First-principles data

PBEsol run on cubic niobium platinum germanide (Nb₆PtGe) [Pm-3] finished: DOS near EF (about ±0.4 eV) = 1.189 states/eV per atom
r2SCAN run on cubic hafnium silver sulfide (HfAg₃S₄) [P-43m], vanadium substituting for hafnium, 1 out of 4 finished: substitution energy E_sub = 0.81 eV
PBEsol+DMFT run on tetragonal magnesium manganese silicide (MgMnSi) [P4/nmm], (100) face, 3.8 Å slab finished: largest local d moment surviving at long times in the paramagnet = 2.982 μ_B, max. instantaneous d moment = 3.240 μ_B
HSE06 run on monoclinic yttrium lutetium oxide (YLuO₃) [Cm], sulfur substituting for oxygen (site 7 of 9), 1 out of 18 finished: calculated largest gap near EF = 4.987 eV, calculated HOMO-LUMO energy gap ΔEHL = 4.987 eV